r2SCAN run on Ga4Ru2Sc3 (space group C2/m) finished: Sc-3d N(EF) per eV per Sc atom = 0.36, Ru-4d N(EF) per eV per Ru atom = 0.41, Ga-4s N(EF) per eV per Ga atom = 0.018, Ga-4p N(EF) per eV per Ga atom = 0.19
r2SCAN run on As2Hf2Zr (space group P4/mbm) finished: bandgap calculated with spin–orbit coupling (SOC) = 0.00 eV
HSE06 run on MnNi3O12Y4 (space group P-1) finished: largest absolute integrated magnetization in any Mn atomic sphere = 2.70 μB, largest absolute integrated magnetization in any Ni atomic sphere = 1.64 μB
r2SCAN run on AcLaO2Te (space group I4mm) finished: compression modulus = 68 GPa
r2SCAN run on B4FeW (space group P-6m2) finished: unscreened Drude plasma energy = 2.24 eV, minimum unscreened plasma energy over polarizations = 1.77 eV, solar absorptance αs (opaque) = 46 %, daylight transmittance of a 10 nm film = 23 %, hyperbolic bandwidth = 0.00 eV, average interband contribution to Im(ε) in the 800–2500 nm range = 46
r2SCAN run on AgLa2Mg4Rh (space group Amm2) finished: second-order elastic constant C44 = 20.4 GPa, second-order elastic constant C55 = 28.9 GPa, second-order elastic constant C66 = 42.1 GPa
r2SCAN run on Ag2BaS2 (space group P-3m1) finished: hydrostatic pressure coefficient of the energy gap = 27.5 meV/GPa, calculated band-gap deformation potential dE_g/d ln V = -1.53 eV, calculated direct-gap volume deformation potential aV = -1.53 eV, bulk modulus −V(∂P/∂V) = 55.6 GPa
r2SCAN run on Ir3MgTa2 (space group P4/mmm) finished: total DOS at the Fermi energy calculated with SOC = 0.62 per eV per atom, spin-orbit-corrected cohesive energy E_coh = 6.59 eV atom⁻¹